CaMg7Zn5 [Imm2] / r2SCAN / nearest neighbours (Zn–Zn): 2.70 Å / nearest neighbours (Mg–Zn): 2.78 Å / nearest neighbours (Ca–Mg): 3.30 Å
ScHfCu2Sn2 [P3m1] / r2SCAN / formation energy: -0.44 eV per atom
MnNiPdGa [F-43m] / r2SCAN / site moments (Mn): 3.90 μB / site moments (Ni): 0.47 μB / site moments (Pd): 0.19 μB / site moments (Ga): -0.03 μB
Ag2InTeSe4 [I-4m2] / r2SCAN / band centre from the Fermi level (filled shells, Te 5s): -11.67 eV / electrons per atom (filled shells, Te 5p): 3.4 / electrons per atom (filled shells, Se 4p): 4.6 / band centre from the Fermi level (filled shells, Se 4p): -3.36 eV
RuBiAs [P21/c] / r2SCAN / absorption of a small sphere in water (400 to 700 nm): 9.4 μm²/μm³ / absorption of a small sphere in water (700 to 1350 nm): 5.6 μm²/μm³
Ta4CrRu3 [P4/mmm] / r2SCAN / field gradient Vzz (Cr): 2.83 ×10²¹ V/m² / field gradient's asymmetry (Cr): 0.00 / quadrupole coupling size (Cr): 10.3 MHz / highest NQR line (Cr): 5.13 MHz
Ce2RhIn8 [P4/mmm] / r2SCAN / nearest neighbours (Rh–In): 2.77 Å / nearest neighbours (In–In): 2.94 Å / nearest neighbours (Ce–In): 3.28 Å
RbSr2NbO5 [Immm] / r2SCAN / energy above hull: 6 meV/atom / cohesive energy: 5.68 eV/atom / density: 4.97 g/cm³
HgPu(SO4)2 [C2/m] / r2SCAN+rVV10 / nearest neighbours (S–O): 1.43 Å / nearest neighbours (Pu–O): 2.25 Å / nearest neighbours (Hg–O): 3.03 Å
Ca3Ag2Zn4 [C2/m] / r2SCAN / interband ε2 (3 eV): 3.5 / interband ε2 (5 eV): 4.4
Ba2HI2F [P-4m2] / r2SCAN+rVV10 / electron density of states mass: 0.58 m_e / effective density of conduction states at 300 K: 1.1e+19 per cm³ / distance to the next conduction band: 0.72 eV / hole mass: 1.8 m_e / hole density of states mass: 3.6 m_e / effective density of valence states at 300 K: 1.7e+20 per cm³
FrAm2F8 [C2/m] / r2SCAN / site moments (Am): 5.00 μB
KTlV2O6 [C2/c] / r2SCAN / mean Bader basin volume (K): 20.3 Å³ / mean Bader basin volume (Tl): 27.5 Å³ / mean Bader basin volume (V): 7.9 Å³ / mean Bader basin volume (O): 18.5 Å³
Hf3V8Mo [P3m1] / r2SCAN / reflectance (450 nm): 62 % / reflectance (550 nm): 63 % / reflectance (633 nm): 63 % / reflectance (650 nm): 64 %
K2CrH2F8 [P21/c] / r2SCAN+U / elastic constant (C11): 36.5 GPa / elastic constant (C12): 17.8 GPa / elastic constant (C13): 10.3 GPa / elastic constant (C22): 42.5 GPa / elastic constant (C23): 10.9 GPa / elastic constant (C33): 24.7 GPa
LaAgSn [P63mc] / r2SCAN / volume: 26.8 Å³ per atom
K2USnSe4 [P2/m] / r2SCAN+rVV10 / mean Bader charge (K): 0.80 e / mean Bader charge (U): 1.96 e / mean Bader charge (Sn): 0.97 e / mean Bader charge (Se): -1.13 e
MgRuIr2 [P4/mmm] / r2SCAN / volume: 14.5 Å³ per atom
LiGe [I41/amd] / r2SCAN / reflectance (450 nm): 58 % / reflectance (550 nm): 55 % / reflectance (633 nm): 56 % / reflectance (650 nm): 56 %
RbNa2GaO3 [Cmcm] / r2SCAN / electrons per atom (filled shells, Rb 4p): 5.9 / band centre from the valence band top (filled shells, Rb 4p): -9.82 eV / electrons per atom (filled shells, Ga 4s): 0.6 / band centre from the valence band top (filled shells, Ga 4s): -6.11 eV / electrons per atom (filled shells, Ga 4p): 0.9 / band centre from the valence band top (filled shells, Ga 4p): -2.48 eV
Bi5In2O12 [C2/m] / r2SCAN / mean Bader basin volume (Bi): 16.9 Å³ / mean Bader basin volume (In): 11.4 Å³ / mean Bader basin volume (O): 14.0 Å³
V4GaC2As [P-6m2] / r2SCAN / unscreened plasma energy of free electrons: 3.40 eV / least unscreened plasma energy over polarisations: 1.95 eV / lowest plasmon: 22.05 eV / sunlight absorbed by an opaque piece: 45 % / daylight through a 10 nm film: 21 % / width of hyperbolic range: 0.00 eV
Cs2K2ZnSb2 [R-3m] / r2SCAN+rVV10 / electron density of states mass: 0.28 m_e / effective density of conduction states at 300 K: 3.7e+18 per cm³ / distance to the next conduction band: 1.18 eV / hole mass: 1.7 m_e / hole density of states mass: 4.1 m_e / effective density of valence states at 300 K: 2.1e+20 per cm³
La2GeO4Se [Pbcm] / r2SCAN / mean Bader basin volume (La): 19.0 Å³ / mean Bader basin volume (Ge): 7.7 Å³ / mean Bader basin volume (O): 13.8 Å³ / mean Bader basin volume (Se): 34.4 Å³